DD-PBE0 + transition-state theory with r²SCAN prefactors predicts that hydrogen interstitial (H_i) in a-InGaZnO4 quenched at a rate of 3 K/ps (independent structural model 8 with 168 atoms) (remark: a learned potential made the glass; the activation energy is too high, to judge by measurements) has an activation energy for defect diffusion (charge +1, 100–400 °C) of 1.29 eV and a log10 D0 (cm²/s), q = +1, 100–400 °C of -1.6. r²SCAN+rVV10 gives the Cu(110) surface carrying 1.4 adsorbed bromine atoms per nm², with no termination before adsorption (surface area of 0.72 nm² per cell) (remark: from a provisional projection) an initial-state average ICOHP of the back bonds to Cu left unbroken, for surface Cu that gains 1 added Br neighbours of -0.93 eV and a back-bond strength as mean ICOHP after modification, intact Cu–Cu bonds of surface Cu bonded to 1 added Br of -0.85 eV.